Computed values

- RbKNaSb (P3̄m1): PET-MAD-S 1.6+D3(BJ) (machine-learned potential) mean atomic volume 38.5 Å³/atom
- Ta₂CuCS₂ (P3m1): HSE06 hybrid DFT (remark: without LO-TO splitting) highest-frequency Γ mode without LO–TO splitting 671 cm^-1
- SrPd₄O₈ (R3̄m), +3% biaxial strain in the (0001) plane, other dimensions held: AM05 elastic strain energy 20.93 meV/atom, average in-plane stress (tensile positive) 7.001 GPa
- BeNa₂GeS₄ (I4̄): PET-OMat-S (machine-learned potential) (remark: without LO-TO splitting) highest-frequency Γ mode without LO–TO splitting 520 cm^-1
- Pd₉AgBi₂ (P4/mmm), at 6 GPa: r2SCAN+SOC mean atomic volume 16.0 Å³/atom
- YZn4Ga (Cmmm): GGA-PBEsol near-Fermi-level density of states (DOS, window half-width ≈ 0.2 eV) 0.265 states/eV per atom, isotropic shear modulus μ (Hill approximation) 49.83 GPa, Young's modulus E in the Hill approximation 125.6 GPa, isotropic Poisson ratio (VRH) 0.261, longitudinal sound speed in the polycrystalline material 4.684 km s⁻¹, isotropic aggregate V_S 2.665 km s⁻¹
- Ir3Ge7-type Mo₃Sb₇, +2% uniaxial strain along [001]: rSCAN near-Fermi-level density of states (DOS, window half-width ≈ 0.4 eV) 0.791 states/eV per atom
- Fe₇Ni (Cmmm), +3.6% biaxial strain in the (001) plane, other dimensions held: GGA-PBEsol (remark: doubtful) elastic strain energy 36.83 meV/atom